Simulation summary

optB88-vdW//r2SCAN+rVV10 gives the reaction Hf(NMe2)4 → Hf(NMe2)3* + NMe2* (Hf(NMe2)4 = tetrakis(dimethylamido)hafnium) at a full inhibitor layer of 1,3-diisopropylimidazol-2-ylidene (bound by IiPr → C9H15N2* + ½ H2; 1.3 per nm²) on bare W(110) surface (slab cell with a surface area of 1.48 nm²) (remark: not checked against measurements; from a constrained structure, not a true saddle; the top may be a constrained point on the way into the layer) an E_TS − E(separated reactants) of -0.15 eV, a surface reaction barrier starting from the adsorbed state of 1.10 eV and an E_TS(inhibited) − E_TS(uninhibited), each at its best site of 2.82 eV.